Computed values

Compound	Symmetry	System	Functional	Remark	Result
TiSeS	P-4m2	-	SevenNet-l3i5 (machine-learned potential)	-	E_form -1.19 eV/atom
Pt3Se	Cmcm	at 8 GPa	r2SCAN	-	distance from Se to its farthest first-shell neighbor 3.023 Å; change in cell volume -5.692 %
Cu-Zn compound CuZn5	Cmmm, orthorhombic	keeping the AgZn5 lattice	AM05	-	average DOS within approximately ±0.2 eV of the Fermi level 0.322 states/eV per atom
barium yttrium oxide Ba2Y2O5	P21/c, monoclinic	keeping the Ba2Bi2O5 lattice	PBEsol	doubtful: a control may not isolate what it is meant to, or may not be quite as described	absorption edge at α = 10 μm⁻¹ 4.213 eV; reflectivity R(λ = 589 nm) 14.14 %; n(589 nm) 2.205; n(193 nm) 2.313; k at 193 nm 1.391
vanadium manganese gallium carbide VMnGaC	P63mc, hexagonal	-	PBEsol	-	V/N 11.2 Å³/atom
titanium manganese telluride TiMnTe8	P422, tetragonal	-	HSE06	doubtful: it includes the strain energy of another functional's geometry	E_form -0.27 eV/atom
dysprosium copper silicide DyCu2Si2	I4/mmm, tetragonal	uniaxial strain ε = +2% along [001]	MS-B86bl	doubtful: the cells may be in different spin or electronic states, so their differences needn't come from the stated change	net spin moment 0.93 μB per atom
C18H14O2Se2	P-1, triclinic	-	DD-r2SCANH	doubtful: the k-mesh, or the interpolation on it, may be too coarse	calculated band gap 1.25 eV